Relaxed structures from a DFT study of these cases:
- a C dangling bond (backed by three C) with added H near the interface of SiO2 on diamond(111)
- a C dangling bond (backed by three C) near the interface of SiO2 on diamond(111)

They can include metastable forms and reference structures, such as a clean host or a free molecule. Learned potentials proposed many of the starting structures, and made any amorphous part.

A periodic cell (C200H5O66Si24, charge +1), relaxed in r2SCAN:
295
Lattice="10.0686 0 0 1.2586 10.8996 0 0.5318 0.5294 20.6019" pbc="T T T"
C 0.132 0.132 0.691
C 2.662 0.128 0.707
C 5.165 0.112 0.66
C 7.684 0.126 0.683
C 1.387 2.319 0.701
C 3.909 2.313 0.672
C 6.424 2.305 0.676
C 8.959 2.31 0.724
C 2.637 4.506 0.719
C 5.163 4.497 0.691
C 7.692 4.481 0.685
C 10.198 4.487 0.743
C 8.929 6.644 0.726
C 1.375 6.661 0.675
C 3.896 6.689 0.718
C 6.42 6.679 0.703
C 5.164 8.847 0.729
C 7.673 8.835 0.702
C 10.195 8.841 0.67
C 2.657 8.856 0.679
C 2.652 1.584 1.206
C 5.164 1.577 1.165
C 7.684 1.577 1.209
C 10.204 1.583 1.213
C 1.381 3.77 1.24
C 3.907 3.768 1.207
C 6.421 3.762 1.195
C 8.948 3.765 1.238
C 5.161 5.948 1.233
C 7.673 5.933 1.207
C 10.196 5.93 1.236
C 2.638 5.952 1.206
C 1.391 8.121 1.179
C 3.908 8.133 1.224
C 6.416 8.124 1.225
C 8.935 8.114 1.21
C 2.651 10.303 1.225
C 5.17 10.295 1.212
C 7.681 10.297 1.214
C 10.199 10.297 1.184
C 5.163 1.58 2.734
C 7.678 1.579 2.749
C 6.421 3.761 2.747
C 1.39 8.121 2.74
C 10.198 10.297 2.739
C 2.649 1.587 2.751
C 10.198 1.584 2.751
C 1.389 3.762 2.769
C 3.907 3.764 2.751
C 8.935 3.763 2.766
C 2.641 5.948 2.754
C 5.163 5.943 2.765
C 7.676 5.935 2.755
C 10.201 5.943 2.766
C 3.902 8.126 2.762
C 6.426 8.119 2.762
C 8.941 8.12 2.753
C 2.648 10.302 2.758
C 5.171 10.306 2.756
C 7.682 10.3 2.753
C 1.383 0.861 3.259
C 3.908 0.858 3.264
C 6.42 0.854 3.261
C 8.936 0.853 3.257
C 2.649 3.038 3.272
C 5.164 3.033 3.259
C 7.677 3.033 3.268
C 10.195 3.037 3.275
C 1.389 5.218 3.279
C 3.903 5.217 3.268
C 6.421 5.212 3.271
C 8.938 5.215 3.276
C 2.646 7.398 3.268
C 5.165 7.397 3.276
C 7.682 7.391 3.27
C 10.201 7.396 3.268
C 1.387 9.573 3.258
C 3.91 9.579 3.274
C 6.426 9.575 3.271
C 8.942 9.573 3.264
C 1.365 0.87 4.788
C 3.906 0.862 4.813
C 6.419 0.854 4.808
C 8.93 0.855 4.799
C 2.648 3.039 4.813
C 5.164 3.033 4.808
C 7.676 3.032 4.809
C 10.192 3.039 4.81
C 1.391 5.218 4.816
C 3.906 5.215 4.811
C 6.423 5.211 4.811
C 8.939 5.215 4.811
C 2.648 7.395 4.81
C 5.168 7.393 4.815
C 7.688 7.391 4.811
C 10.204 7.395 4.811
C 1.385 9.574 4.801
C 3.906 9.576 4.819
C 6.431 9.573 4.811
C 8.944 9.573 4.808
C 2.628 0.145 5.298
C 1.379 2.32 5.32
C 3.905 2.311 5.329
C 6.419 2.305 5.326
C 8.933 2.306 5.322
C 2.65 4.492 5.33
C 5.163 4.485 5.324
C 7.68 4.486 5.323
C 10.198 4.492 5.324
C 1.394 6.67 5.329
C 3.908 6.667 5.326
C 6.429 6.664 5.326
C 8.945 6.666 5.325
C 2.646 8.849 5.319
C 5.18 8.848 5.328
C 7.691 8.845 5.324
C 10.204 8.846 5.324
C 6.423 11.023 5.326
C 8.936 11.025 5.323
C 11.439 11.031 5.31
C 2.439 0.263 6.772
C 1.364 2.335 6.863
C 3.902 2.308 6.874
C 6.42 2.302 6.871
C 8.93 2.308 6.865
C 2.651 4.491 6.874
C 5.165 4.483 6.868
C 7.684 4.482 6.86
C 10.198 4.494 6.861
C 6.442 6.649 6.869
C 1.399 6.668 6.872
C 3.913 6.665 6.868
C 8.951 6.661 6.864
C 5.218 8.803 6.87
C 7.707 8.836 6.867
C 10.21 8.843 6.868
C 2.65 8.854 6.853
C 6.458 11.024 6.872
C 8.942 11.025 6.872
C 11.41 11.038 6.852
C 2.618 1.615 7.387
C 5.162 1.576 7.397
C 7.676 1.576 7.394
C 10.181 1.587 7.38
C 1.384 3.775 7.378
C 3.905 3.762 7.397
C 6.423 3.757 7.377
C 8.938 3.759 7.369
C 2.654 5.944 7.396
C 5.175 5.933 7.383
C 7.691 5.929 7.38
C 10.21 5.941 7.381
C 1.403 8.118 7.392
C 3.919 8.121 7.375
C 6.472 8.089 7.392
C 8.959 8.11 7.377
C 2.572 10.319 7.361
C 7.712 10.289 7.399
C 10.188 10.297 7.382
H 4.304 10.438 7.381
C 5.404 10.169 7.469
C 2.643 1.571 8.945
C 5.168 1.577 8.941
C 10.196 1.58 8.924
C 1.39 3.76 8.912
C 6.43 3.757 8.911
C 8.945 3.763 8.898
C 5.184 5.935 8.926
C 7.703 5.925 8.923
C 10.206 5.931 8.921
C 1.411 8.113 8.95
C 3.924 8.125 8.898
C 6.463 8.104 8.943
C 8.961 8.108 8.911
C 2.659 10.302 8.905
C 10.21 10.295 8.926
C 7.685 1.577 8.95
C 3.909 3.759 8.955
C 2.655 5.94 8.954
C 5.218 10.264 8.959
C 7.707 10.293 8.957
C 3.909 0.842 9.443
C 7.7 3.035 9.43
C 10.188 3.034 9.416
C 6.445 5.21 9.446
C 8.953 5.203 9.408
C 5.197 7.402 9.402
C 10.221 7.375 9.443
C 1.409 9.562 9.443
C 3.924 9.564 9.392
C 8.964 9.564 9.442
C 1.388 0.845 9.454
C 6.43 0.852 9.477
C 8.941 0.85 9.451
C 2.646 3.032 9.466
C 5.167 3.031 9.45
C 1.387 5.212 9.455
C 3.918 5.215 9.46
C 2.676 7.399 9.466
C 7.71 7.365 9.451
C 6.464 9.548 9.511
H 8.952 5.192 10.493
H 3.902 9.57 10.477
O 3.838 0.806 10.838
O 10.135 3.048 10.812
O 7.749 3.057 10.83
O 5.235 7.475 10.777
O 8.966 9.567 10.847
O 1.403 0.808 10.874
O 8.923 0.844 10.854
O 6.41 0.856 10.9
O 2.63 3.03 10.879
O 5.163 3.022 10.861
O 1.335 5.216 10.878
O 3.938 5.23 10.882
O 6.487 5.211 10.874
O 7.731 7.323 10.865
O 10.23 7.33 10.853
O 2.728 7.458 10.893
O 1.453 9.54 10.852
O 6.407 9.56 10.924
Si 1.326 3.733 11.526
Si 6.463 3.719 11.509
Si 4.036 6.72 11.503
Si 8.986 8.102 11.512
Si 11.427 11 11.539
Si 6.372 11.055 11.574
O 4.464 6.809 13.025
O 1.078 3.632 13.088
O 6.534 3.593 13.087
O 9.039 8.262 13.087
O 11.339 10.93 13.123
O 6.186 11.109 13.16
O 7.176 6.791 14.084
Si 5.553 6.57 14.203
Si 5.834 3.63 14.549
Si 8.486 7.704 14.494
Si 4.903 0.795 14.692
O 4.76 2.42 14.669
Si 0.832 3.33 14.654
O 5.156 5.079 14.695
Si 11.509 11.142 14.723
O 0.754 1.742 14.941
O 9.501 3.924 15.214
O 9.751 6.933 15.18
O 6.368 0.562 15.294
O 2.105 4.058 15.33
O 5.13 7.647 15.296
O 2.57 10.131 15.28
O 8.174 8.941 15.501
O 10.126 10.822 15.504
O 5.031 10.959 15.596
O 6.97 3.604 15.678
Si 8.631 10.428 15.998
Si 8.339 4.125 16.328
Si 3.763 10.27 16.362
O 3.191 6.293 16.501
Si 2.368 4.912 16.671
Si 9.847 6.464 16.739
Si 4.408 7.339 16.692
O 8.413 5.674 16.875
O 3.987 8.839 17.102
O 10.963 5.366 17.169
O 10.259 7.767 17.641
O 8.427 10.608 17.598
O 3.268 11.157 17.631
O 8.469 3.246 17.671
O 3.109 3.86 17.66
O 5.51 6.655 17.665
Si 8.285 3.495 19.235
Si 3.177 3.623 19.237
Si 5.667 6.534 19.247
Si 10.628 7.865 19.215
Si 8.255 10.774 19.184
Si 3.203 10.899 19.214
O 5.682 0.58 19.833
O 1.867 7.143 19.845
O 10.709 9.356 19.839
O 0.66 0.676 19.89
O 3.24 0.653 19.905
O 8.228 0.654 19.871
O 6.963 2.824 19.866
O 9.56 2.848 19.938
O 1.895 2.89 19.884
O 4.446 2.857 19.857
O 5.689 5.045 19.867
O 8.274 4.996 19.86
O 3.124 5.076 19.921
O 9.43 7.104 19.939
O 4.418 7.28 19.921
O 6.94 7.261 19.892
O 8.176 9.328 19.892
O 3.238 9.402 19.855
H 5.695 9.375 20.245
H 10.73 5.013 20.26

A periodic cell (C200H5O66Si24, charge +1), relaxed in r2SCAN:
295
Lattice="10.0686 0 0 1.2586 10.8996 0 0.5318 0.5294 20.6019" pbc="T T T"
C 0.137 0.124 0.694
C 2.667 0.121 0.709
C 5.169 0.106 0.662
C 7.689 0.118 0.686
C 1.392 2.311 0.708
C 3.913 2.305 0.678
C 6.429 2.298 0.683
C 8.964 2.302 0.732
C 2.641 4.497 0.724
C 5.168 4.489 0.695
C 7.697 4.472 0.692
C 10.202 4.477 0.748
C 1.378 6.65 0.672
C 8.932 6.636 0.728
C 3.9 6.68 0.718
C 6.424 6.671 0.705
C 2.661 8.847 0.677
C 5.168 8.84 0.729
C 7.676 8.828 0.702
C 10.198 8.832 0.669
C 2.656 1.576 1.212
C 5.17 1.57 1.171
C 7.69 1.569 1.216
C 10.21 1.575 1.222
C 1.385 3.761 1.246
C 3.912 3.76 1.212
C 6.426 3.754 1.201
C 8.953 3.756 1.246
C 2.642 5.943 1.206
C 5.165 5.94 1.235
C 7.677 5.925 1.211
C 10.2 5.921 1.237
C 1.394 8.11 1.174
C 3.912 8.124 1.222
C 6.42 8.117 1.226
C 8.938 8.106 1.21
C 2.655 10.296 1.226
C 5.175 10.288 1.214
C 7.685 10.29 1.216
C 10.203 10.289 1.186
C 5.169 1.573 2.738
C 1.393 8.105 2.732
C 10.202 10.286 2.74
C 2.655 1.578 2.759
C 7.685 1.571 2.756
C 10.208 1.574 2.764
C 1.394 3.754 2.776
C 3.912 3.755 2.757
C 6.426 3.754 2.754
C 8.941 3.755 2.774
C 2.645 5.938 2.754
C 5.167 5.936 2.766
C 7.679 5.928 2.758
C 10.204 5.934 2.767
C 3.906 8.118 2.76
C 6.428 8.114 2.762
C 8.943 8.112 2.753
C 2.654 10.291 2.758
C 5.174 10.3 2.756
C 7.685 10.294 2.755
C 1.392 9.552 3.245
C 1.394 0.849 3.275
C 6.426 0.848 3.266
C 8.945 0.843 3.265
C 3.913 0.851 3.268
C 2.653 3.029 3.28
C 5.168 3.026 3.265
C 7.684 3.025 3.276
C 10.203 3.028 3.285
C 1.393 5.21 3.282
C 3.907 5.209 3.271
C 6.424 5.206 3.275
C 8.941 5.208 3.28
C 2.65 7.386 3.265
C 5.167 7.39 3.275
C 7.684 7.386 3.271
C 10.203 7.385 3.265
C 3.913 9.569 3.272
C 6.428 9.57 3.273
C 8.944 9.565 3.264
C 1.395 0.841 4.818
C 8.941 0.837 4.813
C 3.912 0.854 4.814
C 6.424 0.851 4.811
C 2.654 3.032 4.823
C 5.168 3.028 4.814
C 7.682 3.027 4.818
C 10.201 3.033 4.823
C 1.395 5.212 4.82
C 3.91 5.208 4.813
C 6.425 5.209 4.814
C 8.941 5.212 4.816
C 2.653 7.38 4.806
C 5.169 7.39 4.813
C 7.685 7.389 4.812
C 10.202 7.382 4.808
C 1.392 9.527 4.774
C 3.913 9.567 4.811
C 6.428 9.572 4.812
C 8.943 9.566 4.808
C 1.387 2.313 5.34
C 3.909 2.305 5.337
C 6.425 2.301 5.332
C 8.949 2.302 5.335
C 2.654 4.49 5.336
C 5.166 4.481 5.328
C 7.682 4.486 5.329
C 10.202 4.492 5.332
C 1.395 6.663 5.33
C 3.912 6.659 5.326
C 6.426 6.665 5.327
C 8.942 6.662 5.326
C 2.656 8.826 5.314
C 5.171 8.844 5.325
C 7.685 8.845 5.324
C 10.2 8.827 5.317
C 1.388 10.965 5.277
C 3.911 11.024 5.327
C 6.427 11.026 5.328
C 8.94 11.021 5.325
H 0.393 0.967 6.814
C 11.457 10.771 6.782
C 3.907 2.312 6.885
C 6.423 2.307 6.876
C 1.415 2.382 6.892
C 8.922 2.35 6.884
C 2.663 4.509 6.883
C 5.167 4.486 6.873
C 7.675 4.502 6.867
C 10.201 4.511 6.87
C 1.396 6.665 6.876
C 3.917 6.662 6.871
C 6.427 6.673 6.868
C 8.941 6.667 6.867
C 2.664 8.807 6.858
C 10.198 8.816 6.865
C 5.172 8.85 6.863
C 7.687 8.851 6.864
C 3.902 11.029 6.865
C 6.425 11.032 6.87
C 8.944 11.029 6.869
C 2.641 1.592 7.408
C 5.164 1.583 7.396
C 7.681 1.582 7.404
C 1.406 3.816 7.398
C 3.909 3.769 7.405
C 6.424 3.764 7.383
C 8.929 3.8 7.386
C 5.174 5.938 7.385
C 2.658 5.952 7.401
C 7.677 5.951 7.383
C 10.205 5.952 7.387
C 1.399 8.105 7.395
C 3.919 8.108 7.371
C 6.434 8.132 7.381
C 8.939 8.114 7.376
C 2.663 10.25 7.374
C 5.169 10.305 7.38
C 7.682 10.305 7.39
C 10.188 10.272 7.383
C 10.189 1.833 7.49
C 5.159 1.587 8.942
C 1.394 3.789 8.934
C 6.425 3.769 8.917
C 8.934 3.791 8.918
C 5.179 5.948 8.928
C 7.689 5.948 8.925
C 10.198 5.947 8.93
C 3.916 8.135 8.899
C 6.437 8.134 8.926
C 8.946 8.122 8.909
C 2.652 10.293 8.914
C 5.158 10.304 8.913
C 7.682 10.308 8.941
C 10.206 10.3 8.927
C 2.643 1.59 8.957
C 7.677 1.587 8.955
C 10.196 1.611 8.957
C 3.907 3.771 8.963
C 2.654 5.954 8.961
C 1.402 8.117 8.955
C 3.89 0.856 9.447
C 7.692 3.048 9.439
C 8.939 5.231 9.42
C 5.186 7.419 9.4
C 7.688 7.393 9.445
C 10.207 7.389 9.448
C 1.4 9.567 9.448
C 3.911 9.577 9.402
C 8.941 9.579 9.434
C 1.391 0.855 9.456
C 6.416 0.86 9.476
C 8.93 0.862 9.454
C 2.644 3.049 9.48
C 5.162 3.04 9.455
C 10.183 3.079 9.458
C 1.385 5.236 9.47
C 3.917 5.227 9.466
C 6.438 5.225 9.45
C 2.672 7.411 9.471
C 6.415 9.583 9.457
H 8.935 5.228 10.505
H 3.907 9.571 10.486
O 3.826 0.831 10.847
O 7.742 3.062 10.837
O 10.13 3.086 10.84
O 5.232 7.484 10.777
O 8.95 9.585 10.839
O 1.392 0.818 10.872
O 6.401 0.861 10.899
O 8.922 0.856 10.852
O 2.625 3.047 10.894
O 5.159 3.034 10.866
O 1.333 5.242 10.893
O 3.936 5.242 10.887
O 6.487 5.222 10.879
O 7.709 7.349 10.86
O 10.211 7.346 10.856
O 2.723 7.468 10.899
O 1.438 9.544 10.858
O 6.369 9.582 10.883
Si 6.457 3.73 11.515
Si 1.337 3.763 11.549
Si 4.035 6.734 11.505
Si 8.964 8.121 11.509
Si 11.423 11.002 11.542
Si 6.355 11.056 11.561
O 4.463 6.811 13.028
O 6.54 3.604 13.092
O 1.082 3.651 13.105
O 9.024 8.276 13.086
O 11.334 10.94 13.125
O 6.187 11.099 13.154
O 7.174 6.79 14.085
Si 5.551 6.569 14.205
Si 8.482 7.707 14.493
Si 5.834 3.629 14.551
Si 4.904 0.789 14.682
O 4.763 2.416 14.661
Si 0.834 3.333 14.668
O 5.154 5.079 14.699
Si 11.508 11.144 14.727
O 0.755 1.743 14.943
O 9.502 3.924 15.224
O 9.747 6.933 15.177
O 6.367 0.559 15.291
O 2.109 4.055 15.343
O 5.13 7.645 15.3
O 2.57 10.133 15.281
O 8.173 8.939 15.507
O 10.125 10.823 15.507
O 5.032 10.958 15.592
O 6.968 3.601 15.683
Si 8.629 10.428 15.999
Si 8.336 4.124 16.334
Si 3.765 10.27 16.361
O 3.193 6.292 16.512
Si 2.37 4.913 16.682
Si 9.845 6.464 16.737
Si 4.412 7.338 16.697
O 8.412 5.674 16.878
O 3.99 8.839 17.103
O 10.962 5.368 17.171
O 10.257 7.766 17.641
O 8.427 10.61 17.599
O 3.271 11.156 17.632
O 8.47 3.245 17.677
O 3.11 3.857 17.667
O 5.515 6.652 17.668
Si 8.291 3.488 19.241
Si 3.181 3.614 19.243
Si 5.672 6.526 19.248
Si 10.63 7.858 19.214
Si 8.258 10.77 19.186
Si 3.207 10.894 19.215
O 5.686 0.576 19.836
O 1.868 7.132 19.843
O 10.712 9.348 19.839
O 3.244 0.647 19.907
O 8.233 0.648 19.875
O 0.664 0.67 19.894
O 4.45 2.849 19.863
O 6.968 2.817 19.873
O 9.565 2.841 19.945
O 1.899 2.882 19.892
O 5.694 5.036 19.87
O 8.281 4.988 19.867
O 3.128 5.066 19.926
O 9.432 7.096 19.941
O 4.421 7.27 19.921
O 6.945 7.253 19.894
O 8.179 9.323 19.893
O 3.242 9.396 19.854
H 5.7 9.368 20.245
H 10.734 5 20.265

A periodic cell (C200H5O66Si24, charge +1), relaxed in r2SCAN:
295
Lattice="10.0686 0 0 1.2586 10.8996 0 0.5318 0.5294 20.6019" pbc="T T T"
C 0.134 0.131 0.691
C 2.663 0.127 0.708
C 5.166 0.111 0.659
C 7.686 0.124 0.684
C 1.388 2.317 0.703
C 3.909 2.311 0.673
C 6.424 2.303 0.676
C 8.96 2.308 0.725
C 2.637 4.504 0.719
C 5.162 4.496 0.69
C 7.691 4.48 0.684
C 10.198 4.485 0.743
C 8.928 6.644 0.725
C 1.374 6.66 0.674
C 3.895 6.687 0.716
C 6.419 6.678 0.701
C 5.164 8.846 0.727
C 7.673 8.834 0.702
C 10.195 8.84 0.67
C 2.657 8.855 0.679
C 2.653 1.582 1.208
C 5.165 1.575 1.165
C 7.685 1.576 1.21
C 10.207 1.581 1.217
C 1.381 3.768 1.24
C 3.907 3.766 1.207
C 6.42 3.761 1.194
C 8.947 3.764 1.236
C 5.16 5.947 1.231
C 7.672 5.933 1.205
C 10.196 5.929 1.235
C 2.637 5.951 1.205
C 1.391 8.121 1.178
C 3.908 8.132 1.223
C 6.415 8.123 1.224
C 8.934 8.113 1.21
C 2.652 10.303 1.226
C 5.171 10.294 1.212
C 7.682 10.296 1.214
C 10.2 10.296 1.185
C 5.165 1.577 2.733
C 7.68 1.577 2.749
C 6.419 3.76 2.745
C 1.39 8.121 2.74
C 10.2 10.295 2.74
C 2.652 1.583 2.754
C 10.203 1.58 2.757
C 1.389 3.761 2.77
C 3.907 3.762 2.752
C 8.932 3.764 2.763
C 2.64 5.947 2.753
C 5.161 5.942 2.762
C 7.673 5.935 2.752
C 10.199 5.944 2.764
C 3.901 8.125 2.76
C 6.424 8.119 2.76
C 8.94 8.12 2.752
C 2.651 10.3 2.76
C 5.172 10.304 2.755
C 7.682 10.299 2.753
C 8.94 0.85 3.26
C 1.393 0.855 3.272
C 3.911 0.855 3.264
C 6.423 0.853 3.261
C 2.649 3.034 3.274
C 5.163 3.03 3.259
C 7.675 3.033 3.265
C 10.192 3.036 3.269
C 1.387 5.218 3.277
C 3.901 5.216 3.267
C 6.418 5.212 3.269
C 8.934 5.217 3.271
C 2.645 7.398 3.268
C 5.162 7.396 3.274
C 7.68 7.392 3.268
C 10.2 7.396 3.267
C 1.389 9.572 3.26
C 3.91 9.577 3.273
C 6.426 9.574 3.271
C 8.943 9.572 3.264
C 1.39 0.851 4.814
C 3.914 0.854 4.811
C 6.423 0.852 4.807
C 8.937 0.85 4.802
C 2.651 3.037 4.819
C 5.163 3.03 4.81
C 7.67 3.034 4.804
C 10.175 3.045 4.796
C 1.388 5.22 4.813
C 3.903 5.214 4.809
C 6.418 5.212 4.809
C 8.931 5.221 4.805
C 2.647 7.395 4.81
C 5.165 7.393 4.812
C 7.682 7.394 4.808
C 10.202 7.397 4.809
C 1.39 9.572 4.804
C 3.911 9.574 4.814
C 6.428 9.573 4.811
C 8.944 9.573 4.808
C 1.376 2.314 5.303
C 3.908 2.3 5.333
C 6.419 2.302 5.325
C 8.922 2.305 5.315
C 2.647 4.491 5.328
C 5.159 4.484 5.324
C 7.674 4.489 5.32
C 10.188 4.5 5.316
C 1.391 6.672 5.327
C 3.905 6.665 5.325
C 6.422 6.667 5.324
C 8.939 6.671 5.322
C 2.649 8.849 5.323
C 5.171 8.845 5.326
C 7.687 8.847 5.322
C 10.204 8.847 5.324
C 3.917 11.03 5.328
C 6.431 11.024 5.327
C 8.941 11.024 5.323
C 11.457 11.025 5.318
C 1.18 2.427 6.772
C 3.943 2.299 6.887
C 6.426 2.302 6.873
C 8.898 2.311 6.858
C 2.644 4.488 6.867
C 5.16 4.482 6.867
C 7.672 4.491 6.857
C 10.169 4.521 6.852
C 1.393 6.671 6.87
C 3.907 6.662 6.867
C 6.427 6.664 6.864
C 8.939 6.673 6.861
C 2.653 8.847 6.862
C 5.18 8.833 6.865
C 7.692 8.845 6.864
C 10.209 8.845 6.867
C 3.938 10.995 6.875
C 6.442 11.016 6.872
C 8.945 11.023 6.87
C 11.46 11.029 6.855
C 5.196 1.567 7.403
C 7.67 1.573 7.393
C 10.141 1.586 7.366
C 1.351 3.808 7.363
C 3.901 3.756 7.404
C 6.419 3.759 7.377
C 8.921 3.767 7.366
C 2.648 5.941 7.394
C 5.168 5.934 7.381
C 7.679 5.942 7.376
C 10.196 5.957 7.377
C 1.4 8.12 7.392
C 3.91 8.115 7.372
C 6.441 8.117 7.381
C 8.947 8.12 7.373
C 2.654 10.304 7.384
C 5.2 10.271 7.39
C 7.693 10.294 7.39
C 10.207 10.297 7.382
C 2.866 1.451 7.478
H 1.885 2.003 7.558
C 10.204 1.582 8.918
C 1.385 3.754 8.904
C 6.431 3.758 8.911
C 8.94 3.767 8.895
C 5.18 5.936 8.923
C 7.695 5.932 8.917
C 10.199 5.934 8.917
C 3.919 8.123 8.898
C 6.447 8.115 8.926
C 8.954 8.111 8.906
C 2.666 10.286 8.918
C 5.181 10.275 8.933
C 7.695 10.292 8.944
C 10.211 10.292 8.923
C 2.705 1.542 9.009
C 5.186 1.57 8.957
C 7.69 1.575 8.95
C 3.913 3.758 8.959
C 2.651 5.938 8.951
C 1.406 8.111 8.95
C 8.947 0.847 9.448
C 7.701 3.035 9.429
C 10.186 3.034 9.412
C 1.383 5.212 9.45
C 6.442 5.213 9.444
C 8.946 5.208 9.404
C 5.19 7.405 9.396
C 7.699 7.375 9.441
C 10.214 7.376 9.441
C 1.407 9.559 9.445
C 3.92 9.559 9.409
C 8.955 9.565 9.433
C 1.404 0.828 9.461
C 3.938 0.819 9.5
C 6.44 0.846 9.482
C 2.659 3.03 9.472
C 5.174 3.029 9.456
C 3.917 5.215 9.46
C 2.672 7.397 9.465
C 6.436 9.557 9.466
H 8.944 5.199 10.489
H 3.912 9.549 10.494
O 8.933 0.847 10.848
O 10.137 3.045 10.805
O 7.752 3.058 10.828
O 5.233 7.47 10.774
O 8.963 9.569 10.841
O 1.405 0.807 10.876
O 3.865 0.799 10.889
O 6.427 0.848 10.906
O 2.627 3.034 10.878
O 5.167 3.025 10.864
O 1.328 5.213 10.869
O 3.934 5.229 10.88
O 6.488 5.213 10.872
O 7.72 7.329 10.856
O 10.22 7.328 10.851
O 2.721 7.449 10.894
O 1.448 9.534 10.858
O 6.398 9.553 10.893
Si 1.321 3.736 11.527
Si 6.468 3.723 11.51
Si 4.034 6.721 11.5
Si 8.975 8.103 11.505
Si 11.428 10.992 11.54
Si 6.406 11.019 11.585
O 4.461 6.804 13.023
O 1.072 3.632 13.086
O 6.548 3.599 13.087
O 9.029 8.262 13.081
O 11.341 10.934 13.124
O 6.238 11.062 13.176
O 7.172 6.787 14.085
Si 5.55 6.564 14.201
Si 5.837 3.625 14.544
Si 8.481 7.705 14.49
O 4.769 2.407 14.647
Si 4.923 0.781 14.694
Si 0.829 3.33 14.655
O 5.153 5.072 14.691
Si 11.516 11.14 14.724
O 0.755 1.742 14.942
O 9.498 3.923 15.212
O 9.746 6.935 15.177
O 6.384 0.575 15.317
O 2.104 4.059 15.327
O 5.126 7.641 15.294
O 2.584 10.134 15.275
O 8.171 8.944 15.496
O 10.138 10.811 15.508
O 5.046 10.953 15.598
O 6.966 3.602 15.681
Si 8.641 10.424 16.003
Si 8.336 4.124 16.328
Si 3.774 10.269 16.362
O 3.189 6.291 16.504
Si 2.366 4.911 16.671
Si 9.844 6.464 16.736
Si 4.408 7.336 16.692
O 8.411 5.673 16.874
O 3.992 8.837 17.102
O 10.959 5.365 17.165
O 10.258 7.766 17.64
O 8.44 10.596 17.603
O 3.274 11.155 17.63
O 8.471 3.245 17.671
O 3.104 3.858 17.66
O 5.51 6.65 17.664
Si 8.287 3.492 19.235
Si 3.176 3.62 19.238
Si 5.666 6.532 19.245
Si 10.627 7.865 19.214
Si 8.258 10.771 19.186
Si 3.205 10.898 19.214
O 5.685 0.579 19.831
O 1.866 7.142 19.844
O 10.71 9.355 19.838
O 0.662 0.676 19.89
O 3.241 0.652 19.905
O 8.231 0.653 19.873
O 6.964 2.822 19.866
O 9.562 2.846 19.939
O 1.895 2.888 19.887
O 4.446 2.855 19.858
O 5.688 5.042 19.866
O 8.274 4.994 19.859
O 3.123 5.074 19.921
O 9.429 7.103 19.938
O 4.417 7.277 19.918
O 6.939 7.259 19.89
O 8.177 9.326 19.894
O 3.238 9.402 19.855
H 5.695 9.374 20.244
H 10.731 5.011 20.26
